DFT results

rhombohedral Fe$_{5}$Al$_{2}$ (R$\bar{3}$m, rhombohedral) by r²SCAN -> b* 3